Simulation summary

Y2OS2 in P21/c, vacancy on the Y sublattice (V_Y), crystallographic site 4e at (0.08, 0.14, 0.32), synthesis conditions most favoring the defect | r2SCAN with HSE06 band edges (remark: further charges may be stable) | formation energy with the Fermi level at midgap 1.79 eV
DySBr(013) slab in Pmmn, Br termination above a half layer of S, Dy and Br, from the bulk band edges | HSE06 (remark: 4f levels left out) | conduction band minimum below the vacuum level 3.72 eV